Crystal  Case  Functional  Remark  Minimum Zn-F distance between adsorbate Zn and surface F [angstrom]  Largest Δd(Zn-C) on adsorption [angstrom]  Largest change in C-C bond length on adsorption [angstrom]
ZnEt2 adsorbed on fluorinated rutile SnO2(110), with 4.7 terminal F and 4.7 bridging F per nm²  non-dissociative adsorption, θ = 0.78 nm⁻²  r²SCAN+rVV10  the gap nearly closes, so it's sensitive to the cell and method; at best metastable, as a reacted form is lower in r2SCAN+rVV10  2.03  0.116  -0.030